formula, case, method, remark, result
a-GaZnO (Ga:Zn = 1:2), "O atom (bonded to 1 Ga and 3 Zn at 1.85 to 2.10 Å) (the highest in coupling of 3 such), no defects, quench #7", HSE06 on r2SCAN geometries, such values missed their lab check; a learned potential made the glass, ¹⁷O quadrupolar coupling constant C_Q 2.99 MHz
amorphous indium gallium zinc oxide with an atomic ratio of In:Ga:Zn = 4:2:3, "In atom (bonded to 5 O; 3.48 Å from the defect) at an O vacancy (charge +2; the missing O was bonded to 4 In; nearest metals In at 2.3 Å, In at 2.5 Å, In at 2.6 Å, Zn at 3.2 Å and In at 3.4 Å)", r²SCAN, "such values missed their lab check, which had only other elements; a learned potential made the glass", ¹¹⁵In quadrupole coupling C_Q (eQV_zz/h) 93 MHz; asymmetry parameter η of the electric field gradient tensor 0.76
TaN(001)/a-HfO₂/TaN(001) stack with 4.8 extra O atoms per nm², Ta atom (bonded to 6 N at 1.85 to 2.66 Å; bonded to the added N; 0.3 Å outside the electrode's outer plane) at N on O's site (2.1 Å into the amorphous HfO2 from the electrode's outer plane) in a stack, PBEsol ΔSCF on r2SCAN geometries, "atoms' shifts narrowly missed their lab check; one small model of the interface; the stack has a lower, rebuilt form; includes a wider rearrangement of the stack", "E_B^F(Ta 4f, solid) − E_B^V(Ta 4f, TaF₅ gas) -11.13 eV; Ta 4f binding energy shift with respect to the average peak position within the electrode without the defect 0.26 eV; initial-state component of the Ta 4f binding-energy shift, referenced to the average peak position inside the electrode in the defect-free structure -0.05 eV; ΔE_B(Ta 4f), final-state component, with zero at the mean line inside the electrode of the defect-free stack 0.31 eV"
reaction Ir(EtCp)(chd)* + O* → Ir(cyclo[C(CH2CH2)CHCHCHCH])(chd)* + OH* on Ir(100), "chd: 1,3-cyclohexadiene", r2SCAN+rVV10//rev-vdW-DF2, "this method puts whole depositions too far uphill; an adsorbed state has a lower form, perhaps behind a barrier; an adsorbate's ring lies on the surface, and has nearly left its metal", energy of reaction with all species adsorbed separately -4.70 eV
surface reaction Hf(NH₃)Cl₃(ads) → Hf(HCl)(NH₂)Cl₂(ads) on HfN(100) with Hf/N termination, -, r2SCAN+rVV10//rev-vdW-DF2, this method puts whole depositions too far uphill, energy of reaction with all species adsorbed separately 1.64 eV
gaseous GaH3(OH2), name: aquatrihydridogallium, binary-encounter-Bethe (BEB) theory on G0W0 levels//ωB97X-D3(BJ), not checked against measurements, total EI cross section (100 eV) 6.92 Å²; total EI cross section (200 eV) 5.74 Å²; total EI cross section (500 eV) 3.64 Å²; total EI cross section (1000 eV) 2.32 Å²
porous organosilicate glass (SiCOH) with two methyl groups to three Si (modelled as Si27C18O45H54), "reaction Si-CH3 + HBr → Si-Br + CH4 of one molecule with one Si-CH3 bond, at one 1.84 Å bond picked for a low transition state, with the attacked Si bonded to 3 O and 1 C, and the leaving C to 3 H and 1 Si at angles of 111°, 111° and 111° to the bond", PBE0-D3(BJ) on r2SCAN+rVV10 geometries, the same calculation in r2SCAN+rVV10 missed its lab check on reaction energies; the glass is a bond-switching model, "reaction energy ΔE (from the isolated molecule and bare glass, byproduct released as gas, negative if favorable) -1.01 eV"
interstitial-type H defect near the interface of an orthorhombic HfO₂(100) layer on non-crystalline SiO₂, "within amorphous SiO₂, 0.7 Å off interface 1, attached to 1 O in charge state q = +1, to 1 Si in charge state q = -1", HSE, one site in one model; this method missed its lab check, "trap energy above the o-HfO₂ valence band maximum, +1/-1 transition 4.10 eV; E_CBM(orthorhombic HfO₂) − ε(+1/-1) 1.93 eV; (+1/-1) charge transition level above the VBM of amorphous SiO₂ 4.64 eV; separation between the amorphous SiO₂ conduction-band edge and the +1/-1 trap level, E_C − E_t 2.83 eV"